formula	space group	case	method	local magnetic moment on the solute atom [Bohr magnetons]	change in total magnetic moment due to the defect [Bohr magnetons]
bcc Fe	Im-3m	Ge on Fe's site	RPBE	-0.1	-0.9
fcc Ni	-	substitutional S dopant ($\mathrm{S_{Ni}}$)	PBEsol	0.0	-1.9